- tetragonal LaNi2PbSi (lanthanum nickel lead silicide) (I4mm): GGA-PBEsol theoretical band gap Eg 0.00 eV